Calculated properties

formula; space group; case; theory; mean ε_trans [%]
keatite (silica); -; +1.5% uniaxial strain along [001]; DFT (PBEsol); -0.325
trigonal Hg5Se4Te; No. 156; -1% uniaxial strain along [0001]; r2SCAN meta-GGA; 0.308
trigonal Ge2Sb2Se5; No. 164; +0.5% uniaxial strain along [1-100]; rev-vdW-DF2; -0.147
trigonal Cd3ZnS3Te; No. 156; -2% uniaxial strain along [11-20]; r2SCAN meta-GGA; 0.667
GeSb2Te4; R3m; +2.4% uniaxial strain along [11-20]; rev-vdW-DF2; -0.708
tetragonal MnNi6Ga; No. 123; -2.4% uniaxial strain along [001]; DFT (PBEsol); 0.971
MnPd; P4/mmm; +1.5% uniaxial strain along [001]; DFT (PBEsol); -0.619
tetragonal strontium aluminum niobate; No. 123; -2% uniaxial strain along [001]; HSE06 hybrid DFT; 0.471
Gd2Pd6In; P-3m1; -1.5% uniaxial strain along [0001]; DFT (PBEsol); 0.545
trigonal Co5Ni2Si2Ge2; No. 156; -1% uniaxial strain along [11-20]; DFT (PBEsol); 0.399
NiAs-type niobium monosulfide; No. 194; -0.75% uniaxial strain along [11-20]; r2SCAN meta-GGA; 0.245
trigonal Eu2O2Se; No. 164; +1.5% uniaxial strain along [11-20]; DFT (PBEsol); -0.497